crystal; symmetry; system; theory; remark; Δω_harm (¹⁶O → ¹⁸O at the defect O) [cm-1]
indium gallium zinc oxide InGaZnO4; #10; (Al_Ga–O_i) defect complex, Ga and Zn ordered in rows, charge +2, C1 symmetry, local vibrational mode: the 5th highest of 5, mostly of atoms other than the defect's O and Al; r2SCAN meta-GGA; "its lab check passed, but had no case like this; may lie within the host's longitudinal optical band"; -2.0